Computed values

Within r2SCAN, Ca$_3$Nb$_2$O$_8$ (C2/m, #12) is found to have a volume per atom of 14.6 Å^3/atom.

PbZn$_3$SSe$_3$ (Pmm2, #25) was studied in SCAN0, where its computed energy band gap equals 2.20 eV.

Pt3AuAl8 (Pm-3m) was studied in LAK (remark: doubtful), where its enthalpy of mixing ΔH$_{mix}$ from the Fm$\bar{3}$m end members AuAl$_2$ and PtAl$_2$ equals -3.102 meV per atom.

Ba$_2$AuInO$_4$ (P4/mmm, #123) was studied in rMGGAC (remark: doubtful), where its hole effective mass m$_h$* harmonically averaged over directions equals 0.863 m_0.

SrCa2O3 (Immm) was studied in PBEsol (remark: without LO-TO splitting), where its highest phonon wavenumber at q = 0 (without LO–TO splitting) equals 534 cm⁻¹.

Li$_2$BeGeSe$_4$ (I$\bar{4}$, #82) (in the Li$_2$BeSiSe$_4$ lattice) was studied in PBEsol, where its static dielectric constant ε$_0$ equals 8.6.

ordered In$_{0.25}$Ga$_{0.75}$Sb (R3m, #160) was studied in PBEsol, where its volume per atom equals 30.0 Å^3/atom.

TeS$_2$ (R$\bar{3}$m, #166) (-3% (0001) biaxial strain) was studied in rVV10, where its computed energy band gap equals 0.46 eV.

Pb2Zn3Se3Te2 (R3m) was studied in HSE06, where its mass per unit volume equals 5.864 g/cc, its average nearest-neighbor distance equals 2.644 Å, its cell parameter a equals 4.217 Å, its cell length c equals 60.83 Å and its mean distance d$_{avg}$ of the 4 nearest atoms from the Pb site equals 3.062 Å.

BaAuAs (P-6m2) was studied in r2SCAN+D3(BJ), where its volume per atom equals 27.0 Å^3/atom.

Within rigid-ion Morse (force field), alpha-Li$_2$O (under uniaxial strain of -0.5% in the [001] direction) is found to have a strain-induced change in total energy of 0.070 meV per atom and a uniaxial stress (+ tensile, − compressive) of -0.542 GPa.

BaCdBiH (P3m1, #156) (in the BaMgBiH lattice) was studied in DD-RSH-CAM, where its computed energy band gap equals 0.98 eV.

Within HSE06, ZnGe$_3$O$_4$ (Pmm2, #25) is found to have a CBM effective mass of 0.58 m_0.

Within HSE06, CaF2-type NiSi$_2$ ([110], [001] shear strain component = +4.5%) (remark: without LO-TO splitting) is found to have a highest phonon wavenumber at q = 0 (without LO–TO splitting) of 352 cm⁻¹.

ZrGeO$_4$ (I4$_1$/amd, #141) (-1% (001) biaxial strain) was studied in HSE06, where its computed minimum vertical band gap equals 6.335 eV.

Within PET-OMat-S (machine-learned potential), CdSiP2 (I-42d) (-0.5% biaxial strain in the (001) plane) is found to have a volume per atom of 21.6 Å^3/atom.